Simulation summary

inverse spinel Mg₂TiO₄ [Imma] by r2SCAN => density ρ 3.56 g/cm^3, E_hull (compound itself excluded from the hull) 26 meV atom⁻¹, cohesive energy (E_coh) 5.92 eV atom⁻¹; vs experimental value: Mg2TiO4 (Fd-3m): density 3.52 g/cm³ (293 K)
Cu2 Sc1 [I4/mmm] by r2SCAN => crystal elongation from the Wulff construction 1.15, ECS flatness 1, proportion of the equilibrium particle surface occupied by the dominant facet type 33 %, average surface energy of the equilibrium crystal shape 1.59 J/m^2, E_f of a 5 nm nanoparticle -0.056 eV atom⁻¹, ECS sphericity 0.93
β-Ga₂Se₃ [Cc], neutral gallium vacancy (V_Ga), at the Ga-rich extreme by r2SCAN+rVV10 => formation enthalpy 3.29 eV
Gd3 Pt1 (010) [Pnma] by r2SCAN => surface energy per unit area 0.94 J/m^2
Au1 Ba1 Se3 Y1 [Cmcm] by HSE06 => calculated band gap 1.95 eV
Ca7SnSi8Te8O48 [P312] by r2SCANh => magnetic moment per atom 0.00 μ_B/atom
Mg17 Ni1 O27 Zn9 [R3m] by r2SCAN => density ρ 4.87 g/cm^3, E_hull (compound itself excluded from the hull) 36 meV atom⁻¹, cohesive energy (E_coh) 4.72 eV atom⁻¹
As3 Ge2 Sn1 [C2/m] by optB86b-vdW => mean atomic volume 24.9 Å^3/atom
Cu2CdGeSe3S [Cm] by r2SCAN+rVV10 => mean atomic volume 21.9 Å^3/atom
K2NiF4-type Sr₂MoO₄ (001), slab: large by the study of adsorption in HSE06+D4 (starting from r2SCAN's structures) => HSE06-D4 adsorption energy of CO -1.26 eV
Cu1 Li2 Sb1 [F4̄3m] by r2SCAN+rVV10 => density ρ 5.36 g/cm^3, E_hull (compound itself excluded from the hull) 32 meV atom⁻¹, cohesive energy (E_coh) 3.01 eV atom⁻¹
monoclinic LaTaO₄ [P2₁/c], sodium interstitial (Naᵢ) by r2SCAN, against HSE06's band edges => donor level below the CBM 0.31 eV, depth of the deepest CTL from the closest band edge 0.31 eV